First-principles data

Ta2Nb2PN3 (C2) was studied in DFT-PBEsol, where its ΔE_mix vs. Imm2 TaNbP2 and Imm2 TaNbN2 equals 261.4 meV per atom.